BaSrCuO3 [Pmmn], 2 + 2 superlattice
functional: r2SCAN+rVV10
remark: doubtful: it includes the strain energy of another functional's geometry
energy of formation: -2.30 eV per atom

CaPtSi [P4/nmm]
functional: HSE06
remark: doubtful: it includes the strain energy of another functional's geometry
energy of formation: -0.83 eV per atom

NbAu3Zn2 [P4/mmm]
functional: PBEsol
energy of formation: -0.22 eV per atom

CsRb2Au3As2 [R-3m]
functional: HSE06
energy of formation: -0.55 eV per atom